DFT results

Ga$_3$B$_2$P$_3$Sb$_2$ (space group R3m), Al atom occupying a Ga lattice site (next to 3 P), dopant: Al, 16.7% by r2SCAN meta-GGA -> density of states within about 0.4 eV of the Fermi energy 0.114 states/eV per atom
TiCo$_2$Pt (space group P4$_2$/mmc), neutral Pt-on-Ti antisite defect, cell size N$_{atoms}$ = 32 by GGA-PBEsol -> density of states within about 0.4 eV of the Fermi energy 0.976 states/eV per atom, spin polarization ratio near the Fermi energy -40.30 %, net magnetic moment of the simulation cell (spin only) 16.28 μB, highest spin magnetic moment among all atomic sites 1.221 μB